| compound | space group | case | theory | remark | substitution energy [eV] |
|---|---|---|---|---|---|
| rhombohedral Cd7Se6Te | No. 160 | Ag substituting for Cd (AgCd) (site 5 of 7), 1 in 21 | PET-OMat-S (machine-learned potential) | - | 1.39 |
| monoclinic Ni2Pt3Ti5Ge5 | No. 5 | P substituting for Ge (PGe) (site 1 of 3), 1 in 10 | SOGGA | doubtful: it includes the strain energy of another functional's geometry | 0.12 |
| orthorhombic GaIn5P2Sb4 | No. 25 | Cd substituting for In (CdIn) (site 4 of 5), 1 in 10 | rMS-RPBEl | doubtful: it includes the strain energy of another functional's geometry | 0.40 |
| orthorhombic Ga2GeO5 | No. 58 | S substituting for O (SO) (site 2 of 4), 1 in 20 | DFT (r2SCAN) | - | 3.40 |
| NiAs-type SnPt | No. 194 | Zn substituting for Sn (ZnSn), 1 in 24 | DFT (PBEsol) | - | 0.66 |
| tetragonal AgNiCaGe | No. 129 | Si substituting for Ge (SiGe), 1 in 8 | GAM | doubtful: it includes the strain energy of another functional's geometry | -0.26 |
| tetragonal TiZrMg2O6 | No. 99 | Ta substituting for Ti (TaTi), 1 in 4 | DFT (LDA) | doubtful: it includes the strain energy of another functional's geometry | 1.56 |
| tetragonal AuPd6Pt | No. 123 | Cu substituting for Pt (CuPt), 1 in 4 | DFT (PBEsol) | - | -0.18 |
| tetragonal GaRh2LaGe | No. 107 | Zn substituting for Ga (ZnGa), 1 in 5 | DFT (r2SCAN) | - | 0.77 |
| beta-Nb2C | - | In substituting for Nb (InNb), 1 in 18 | SCAN | doubtful: it includes the strain energy of another functional's geometry | 3.09 |
| Ge2Si13C | Cm | As substituting for Si (site 13 of 13), 1 in 39 | optB88-vdW | doubtful: it includes the strain energy of another functional's geometry | 0.28 |
| Heusler AlCo2Ti | - | In substituting for Al (InAl), 1 in 8 | DFT (r2SCAN) | - | 1.60 |